thiophene adsorbed on bare RuAl(110) (adsorbed without dissociation, 1.00/nm²) was studied in r²SCAN+rVV10 (remark: at best metastable, as a reacted form is lower in r2SCAN+rVV10), where its shortest S(adsorbate)-Al(surface) bond length equals 2.45 angstrom, its shortest S(adsorbate)-Ru(surface) bond length equals 2.34 angstrom, its shortest C(adsorbate)-Ru(surface) bond length equals 2.14 angstrom, its maximum adsorption-induced S–C bond length change equals 0.218 angstrom, its largest change in C–C bond distance upon adsorption equals 0.153 angstrom and its maximum adsorption-induced C–H bond length change equals 0.021 angstrom.